First-principles data

Crystal	Space group	Case	Method	Calculated band-gap energy [eV]
KNbO3	P4mm	-2% biaxial strain in the (110) plane	hybrid DFT (HSE06)	2.95